Crystal; Symmetry; Case; Functional; Remark; Result
cesium tetrabromothallate (CsTlBr₄); No. 14; -; DFT (r2SCAN); -; electronic contribution to the dielectric constant from r2SCAN 3.62
(0001) NaLa₂S₃ surface; No. 164; -; DFT (r2SCAN); -; specific surface energy 0.48 J m⁻²
6H-Ba₃DyRu₂O₉; -; -; DFT (r2SCAN); -; "shear elastic modulus 56 GPa; elastic modulus (E) 148 GPa"
Al₄Ge₉SiO₂₆; No. 1; -; r2SCAN+rVV10; -; "shear elastic modulus 152 GPa; elastic modulus (E) 381 GPa"
CoAl3; Pnma; (210) surface, no spin; DFT (r2SCAN); -; specific surface energy 1.78 J m⁻²
Na₂GaAlS₄; No. 121; -; DFT (r2SCAN); -; calculated Eg 3.66 eV
Ba₆V₁₂O₃₅(O₂); No. 1; -; G0W0 with spin-orbit coupling; -; calculated Eg 5.05 eV
(10-14) BaHf(BO₃)₂ surface; No. 148; atoms: as cut; r2SCAN+rVV10; -; "semi-local DFT ionization potential (IP) 6.86 eV; semi-local DFT electron affinity (EA) 1.48 eV"
CaAl₂ThO₆; No. 31; -; G₀W₀@r2SCAN; -; calculated Eg,dir − Eg (G0W0, no excitonic effects) 0.05 eV
(023) MgV₂O₅ surface; No. 63; -; r2SCAN+U; -; "cation-site H₂O adsorption energy -1.83 eV; cation-site NH₃ adsorption energy -1.94 eV; H₂O adsorption energy minus NH₃ adsorption energy on a metal/metalloid cation 0.11 eV"
Li₁₄MnN₅; No. 65; -; DFT (r2SCAN); -; "highest magnetic moment on any atom 3.17 μ_B; spontaneous magnetization 0.00 T; ferromagnetic stabilization energy relative to the lowest competing magnetic order -202 meV per magnetic atom"
dibismuth trimolybdenum dodecaoxide (Bi₂Mo₃O₁₂); No. 60; -; derived from HSE06, and from the study of self-trapping (r2SCAN, with the carrier's self-interaction removed), with any spin-orbit correction; -; calculated bandgap with any SOC correction, minus the depth of the electron polaron level 1.58 eV
(112) Mn₄Po₃Se surface; No. 121; spin polarization neglected; DFT (r2SCAN); may be polar; specific surface energy 0.40 J m⁻²
Ca₁₅Hf₂Ti₁₃Tc₂O₄₈; No. 1; -; DFT (r2SCAN); the magnetic order is undecided; "highest magnetic moment on any atom 3.25 μ_B; spontaneous magnetization 0.03 T; ferromagnetic stabilization energy relative to the lowest competing magnetic order -3 meV per magnetic atom"
Mg2S2Cl3; P-1; -; hybrid DFT (HSE06); -; calculated Eg 3.28 eV
Sc₂GeSe; No. 166; -; hybrid DFT (HSE06); -; "density 4.80 g/cc; formation energy ΔEcp relative to the most competing phases 4 meV per atom"